Task: estimate the r2SCAN result for a (301)-oriented surface of Ra$_{3}$GeO$_{5}$ (I4/mcm) (remark: may be polar).
Answer: surface energy γ 0.81 J m⁻²